DFT results

Ca2Pb3Bi2O2 (P-4m2, No. 115) by DFT-r2SCAN => theoretical band gap 0.00 eV